Simulation summary

Rb2Na2Sn2Sb2BrCl (space group P-3m1), (10-12) surface by r²SCAN+rVV10 → E_surf 0.4 J/m2
ScMnPt2 (space group P4/mmm), (100) surface by DFT-r2SCAN → E_surf 1.7 J/m2
PdIn (space group Pm-3m), (221) facet by DFT-r2SCAN → E_surf 1.0 J/m2
Ti2Ta2Ga5Sb3 (space group P2), (11-1) facet by r²SCAN+rVV10 → E_surf 1.5 J/m2
Th10Sn3O26 (space group P2/c), (010) facet by DFT-r2SCAN → E_surf 1.8 J/m2
CuAlAs2 (space group P-421m), (111) facet by DFT-r2SCAN (remark: may be polar) → E_surf 0.7 J/m2
NdNiAl4Ge2 (space group R-3m), (10-14) facet, spin-restricted by DFT-r2SCAN → E_surf 1.0 J/m2
TaVNiB2 (space group Imm2), (112) facet, spin-restricted by DFT-r2SCAN → E_surf 3.2 J/m2